Computed values

[r2SCAN] amorphous phase of InGaZnO4 (3 K/ps quench), O atom (bonded to 1 In, 1 Ga and 1 Zn; to 2 In and 1 Ga without the defect; 2.01 Å from the defect) at an O vacancy holding one H (charge +1; as H on metal; the missing O was bonded to 2 In and 1 Zn; nearest metals Zn at 2.1 Å, In at 2.1 Å, In at 2.1 Å, Ga at 3.0 Å and Zn at 3.5 Å) (remark: not checked against measurements; a learned potential made the glass; without the cell's charged background, about 0.2 eV higher per unit of positive charge; with the core hole its sign may differ): O 1s BE shift (initial state only) vs. mean O BE of the defect-free film = 0.21 eV, O 1s binding energy shift in the initial-state approximation, relative to the same atom without the defect = 0.33 eV